GFN1-xTB (tight binding) run on B3AlN3As [Pmm2, #25] finished: lowest optical phonon at the zone centre (negative if imaginary) = -36.95 cm⁻¹
rVV10 run on C12H32N2S9 [C2, #5] finished: mean distance from the S site to its first shell of neighbours = 1.509 Å
r²SCANh run on Ba2Bi2O5 [P2_1/c, #14], uniaxially strained by +1.5% along [010], zero transverse strain finished: calculated band gap = 2.94 eV
PBEsol run on Cu2SnTe3 [Imm2, #44], +1.5% biaxial strain in (010), no Poisson relaxation finished: calculated band gap = 0.00 eV
PBEsol run on Mn3Fe3Pt2Ni2 [P4mm, #99], at a pressure of 6 GPa finished: density of states within about 0.2 eV of the Fermi level = 0.861 states/eV per atom, spin polarisation near the Fermi level = -7.91 %, largest spin moment on one atom = 3.413 μB
PET-OMat-S (machine-learned potential) run on CoPd2PtGe8 [C2, #5] finished: volume = 17.1 Å³ per atom
MACE-MPA-0 (machine-learned potential) run on Mg2HfGeO6 [R3, #146], ordering with R3 symmetry, 54% of pairs unlike finished: volume = 10.8 Å³ per atom
revTPSS run on Ga2BN3 [Imm2, #44], at a pressure of 2.5 GPa finished: volume = 9.3 Å³ per atom